aminated monoclinic HfO2(001), with 3.8 bridging NH2 and 3.8 bridging OH per nm², reaction N-H* + HfCl4 → N-HfCl3* + HCl, 1.06 nm² cell by ωB97M-V//r²SCAN+rVV10 (remark: not checked against measurements; the slab has a lower form) -> reaction energy (from the separated reactants to the adsorbed products) -1.61 eV, reaction energy (from the separated reactants to the separated products) -1.18 eV, desorption energy of the gaseous product 0.43 eV
pristine W(110), reaction HfCl4 → HfCl3* + Cl* at a full inhibitor layer of pinacolborane (bound by HBpin → BC6H12O2* + ½ H2; 2.7 per nm²), less one molecule per cell,, supercell area of 1.48 nm² by rev-vdW-DF2//r²SCAN+rVV10 (remark: not checked against measurements; the inhibitors move aside, over an unknown barrier) -> transition-state energy (relative to the separated reactants) -2.50 eV, activation barrier (from the adsorbed state) 0.20 eV, shift of the transition-state energy by the inhibitor (inhibited less uninhibited surface, each at its best site) 0.12 eV, reaction energy (from the separated reactants to the adsorbed products) -2.51 eV
pristine Cu(111), reaction AlEt3 → AlEt2* + Et* (AlEt3 = triethylaluminium) at a full inhibitor layer of butanethiol (bound by BuSH → C4H9S* + ½ H2; 6.1 per nm²), lateral cell area 1.48 nm², under 10 Pa of gas by transition-state theory on optB88-vdW//r²SCAN+rVV10 (remark: not checked against measurements; a higher saddle may lie on the way; a surface atom is drawn up, over an unknown barrier; an inhibitor lifts off the surface, over an unknown barrier; from a constrained structure, not a true saddle; includes a rearrangement of the surface; the inhibitors move aside, over an unknown barrier; the top may be a constrained point on the way into the layer; with estimated vibrations) -> log10 of the rate constant of the reaction from the adsorbed state in s⁻¹ (250 °C) -6.7
pristine Ru(0001), reaction [C6H12BO2]* + Ru(tmm)(CO)3 → [C6H12BO2]Ru(tmm)(CO)2* + CO (Ru(tmm)(CO)3 = tricarbonyl(trimethylenemethane)ruthenium) at a full inhibitor layer of pinacolborane (bound by HBpin → BC6H12O2* + ½ H2; 2.5 per nm²), lateral cell area 1.57 nm², under 10 Pa of gas by transition-state theory on r²SCAN+rVV10 (remark: not checked against measurements; a structure isn't fully relaxed; from a constrained structure, not a true saddle; the final products' energy is unknown; with estimated vibrations) -> log10 of the net rate per site in s⁻¹, ignoring competing reactions (150 °C) -34.3, log10 of the net rate per site in s⁻¹, ignoring competing reactions (250 °C) -28.0, log10 of the net rate per site in s⁻¹, ignoring competing reactions (350 °C) -23.7
TiN (100), bare, reaction ZrCl4 → ZrCl3* + Cl* at a full inhibitor layer of aniline (bound by aniline → C6H6N* + ½ H2; 4.5 per nm²), lateral cell area 1.78 nm², under 10 Pa of gas by transition-state theory on rev-vdW-DF2//r²SCAN+rVV10 (remark: not checked against measurements; from a constrained structure, not a true saddle; other bonds change too; the inhibitors move aside, over an unknown barrier; the product can fall back, so it assumes a further step that takes 1 s; the top may be a constrained point on the way into the layer; with estimated vibrations) -> log10 of the net rate per site in s⁻¹, ignoring competing reactions (150 °C) -18.5, log10 of the net rate per site in s⁻¹, ignoring competing reactions (250 °C) -17.1, log10 of the net rate per site in s⁻¹, ignoring competing reactions (350 °C) -16.4
a-SiO₂ (4.1 OH/nm²), reaction [C6H6O3P]* + Ru(tmm)(CO)3 → [C6H6O3P]Ru(tmm)(CO)2* + CO (Ru(tmm)(CO)3 = tricarbonyl(trimethylenemethane)ruthenium) at a full inhibitor layer of phenylphosphonic acid (bound by PhPO3H2 + OH* → PC6H6O3* + H2O; 3.4 per nm²), less one molecule per cell,, lateral cell area 1.45 nm², under 10 Pa of gas by transition-state theory on optB88-vdW//r²SCAN+rVV10 (remark: not checked against measurements; one patch of a glass that a learned potential made; the slab has a lower form; with estimated vibrations) -> log10 of the rate constant of desorption of the gaseous product in s⁻¹ (250 °C) 12.6